Compound; Space group; Functional; Remark; Result
LuAg3Br6; P2/m; r²SCAN+rVV10; -; volume per atom 27.6 Å3/atom
Ni2InAlO5; P-1; r²SCAN+U; -; volume per atom 10.6 Å3/atom
CuBeO2; P-4m2; r²SCAN+U; -; "maximal altermagnetic spin-splitting energy 0.90 eV; average altermagnetic spin splitting 0.404 eV; E(lowest non-altermagnetic order) − E(lowest altermagnetic order) 0.4 meV per magnetic atom"
Sc2In2N3; P-3m1; r2SCAN; -; volume per atom 15.2 Å3/atom
K3AlGe2Ta4O17; C2/m; r2SCAN; -; E_f -2.73 eV/atom
ZnSi2O5; P21; r²SCAN+rVV10; -; E_f -2.70 eV/atom
YbSiBr6; P-1; r²SCAN+rVV10; the magnetic order is undecided; "site magnetic moment (max.) 0.44 μ_B; spontaneous magnetization 0.02 T; magnitude of the spin polarisation of the Fermi-level density of states 100 %; energy of the lowest non-ferromagnetic order relative to the ferromagnetic state 0.0 meV per magnetic atom"
NiTi2Te5; P-3m1; r²SCAN+rVV10; -; E_f -0.64 eV/atom